SevenNet-l3i5 (machine-learned potential) predicts that MnCu5Sb in P4/mmm has a lowest zone-centre optic mode frequency (negative when imaginary) of 72.40 cm^-1.

MACE-MPA-0 (machine-learned potential) predicts that MnAu2Ga in Pmmm, orthorhombic (remark: doubtful: it relaxed to a cell whose proportions differ from the given one's by over 8%) has an average volume per atom of 16.9 Å3/atom.

PET-OMAD-S+D3(BJ) (machine-learned potential) gives Sb2S7 in P-1, triclinic an incompressibility of 21 GPa.

HSE06 predicts that LuSc2ZnN in P4/mmm, tetragonal has a computed VBM–CBM gap of 0.00 eV.

SevenNet-l3i5 (machine-learned potential) predicts that CoIr2Al4 in C2/m, monoclinic has an average volume per atom of 15.1 Å3/atom.

HSE06 gives CrInO4 in P-3m1, trigonal a computed E_g^dir of 3.300 eV and a direction-averaged hole mass m_h (harmonic mean) of 4.514 m_e.

r2SCAN gives B2 TiPt in Pm-3m a computed VBM–CBM gap of 0.00 eV.

r2SCAN predicts that Cr3IrN in Pm-3m (remark: doubtful) has an average volume per atom of 11.6 Å3/atom.

mBEEF gives In2Ga2PSb3 in R3m, rhombohedral a computed VBM–CBM gap of 0.00 eV.

LDA gives B11 TiAg in P4/nmm, tetragonal (uniaxial strain ∥ [110]: +1.6%, transverse dimensions constant) a density of electronic states g(E) within roughly 0.2 eV on either side of the Fermi level of 0.501 states/eV per atom.

HSE06 gives Sr4As2ClBr in P-1, triclinic (pressurized to 1.5 GPa) a computed E_g^dir of 1.157 eV and a direction-averaged hole mass m_h (harmonic mean) of 0.367 m_e.

PBEsol predicts that LaPtAuPb2 in P4/nmm, tetragonal has an average volume per atom of 24.5 Å3/atom.

BEEF-vdW predicts that Cu5AuAg2In6Sn2 in Fmm2 (+1.2% biaxial strain in the (010) plane) (remark: doubtful) has a density of electronic states g(E) within roughly 0.4 eV on either side of the Fermi level of 0.312 states/eV per atom.

r2SCAN predicts that MgPb3SnSe5 in R3m, rhombohedral (with the lattice vectors of MgPb3SnS5) has a density of electronic states g(E) within roughly 0.2 eV on either side of the Fermi level of 0.020 states/eV per atom.

BEEF-vdW gives Ti4C2PSe in P-6m2, hexagonal an average volume per atom of 13.1 Å3/atom.

HSE06+D3(BJ) predicts that Hf4ZrSSe9 in P3m1, trigonal has a computed E_g^dir of 1.515 eV and a direction-averaged hole mass m_h (harmonic mean) of 0.403 m_e.

HSE06 predicts that a freestanding sheet of SnMoS4 (both in-plane lattice constants changed by +0.8%) has a computed VBM–CBM gap of 0.26 eV.

PBEsol predicts that ZrS2 in Pca21, orthorhombic (remark: doubtful) has a mean clamped-ion dielectric constant of 13.46 and a n_∞ (orientational average) of 3.669. Measurements on ZrS2 (CdI2 type, P-3m1) find an electronic permittivity of 9.23 (in the basal plane, 298 K, infrared reflectance). Measurements on ZrS2 (P-3m1) find a refractive index of 3.14 (in the basal plane).

PBEsol+DMFT gives Ca4Ni4Al in C2/m, monoclinic a largest screened d-shell local moment in the paramagnetic phase of 0.059 μ_B, a largest unscreened (instantaneous) d-shell local moment of 0.925 μ_B and a mass enhancement m*/m of 1.206.

PET-MAD-S 1.6 (machine-learned potential) predicts that HfZr5C3N3 in Cm, monoclinic has an average volume per atom of 12.5 Å3/atom.

r2SCAN gives CoRu2 in Cmcm, orthorhombic (with the lattice vectors of CoNi2) an incompressibility of 627 GPa.

r2SCAN predicts that K2ZrTiO6 in Cm, monoclinic (remark: doubtful) has a direction-averaged hole mass m_h (harmonic mean) of 4.693 m_e.

r²SCAN+D3(BJ) predicts that C4Cl4S3 in P-1, triclinic (remark: doubtful) has a direction-averaged hole mass m_h (harmonic mean) of 3.825 m_e.

r2SCAN predicts that Zr5Ni2Rh in P-4m2, tetragonal has an average volume per atom of 18.1 Å3/atom.

r2SCAN predicts that RbMgCuTe2 in I-4m2 (+3% uniaxial strain along [110]) has a strain energy per atom of 2.025 meV per atom and a uniaxial tensile stress (negative in compression) of 0.736 GPa.

HSE06 predicts that NbPd in P4/nmm, tetragonal (remark: without LO-TO splitting) has a maximum zone-center phonon frequency (no LO-TO splitting) of 239 cm^-1.

PBEsol+D3(BJ) predicts that Ga2SeS in R3m (R3m order with 50% unlike pairs) (remark: doubtful: it includes the strain energy of another functional's geometry) has a ΔE vs. P2/m order of 3.472 meV per atom.

PET-OMAD-S (machine-learned potential) gives Ga4Al2N5Sb in Cm, monoclinic (remark: doubtful: it relaxed to a cell whose proportions differ from the given one's by over 8%) an average volume per atom of 13.3 Å3/atom.

PBEsol predicts that Zn2Ga3AlO8 in R-3m, rhombohedral has an average volume per atom of 10.2 Å3/atom.

G0W0+BSE predicts that Sc2VAsO8 in Amm2, orthorhombic (+1.5% equibiaxial strain in (001)) has a ground-state direct-exciton binding energy of 1.237 eV, a spectral position of the lowest-energy bright exciton of 4.487 eV, an optical reflectivity at a wavelength of 589 nm of 11.06 % and a 589 nm refractive index of 1.997.

PBEsol+DMFT gives Fe5Pt4Mn in P4/mmm, tetragonal a largest screened d-shell local moment in the paramagnetic phase of 2.890 μ_B and a largest unscreened (instantaneous) d-shell local moment of 3.276 μ_B.

r²SCAN+rVV10 predicts that Y2NiO4 in I4/mmm, tetragonal has a magnetic moment per atom of 0.00 Bohr magnetons per atom.